Computed values

compound; space group; theory; remark; energy of mixing from Mg2Ge2PAs3 and Mg2Ge2PBi3 in the C2 structure [meV/atom]
Mg2Ge2PBiAs2; C2, monoclinic; rev-vdW-DF2; doubtful: it includes the strain energy of another functional's geometry; 11.09